Simulation summary

Crystal & Method & Zr-S bond length to the leaving ligand in the reactant [Å] & Overall Wiberg-Mayer bond order between the leaving ligand and the rest of the complex & Relaxed force constant of the bond that breaks [N/m] & Bader charge of the leaving ligand in the reactant [e] & D$_e$ to unrelaxed fragments [kJ/mol] \\
\hline
gas-phase reaction Zr(NMe2)3(SH) → Zr(NMe2)3 + SH & PBE0-D3(BJ) & 2.513 & 0.84 & 151 & -0.66 & 420 \\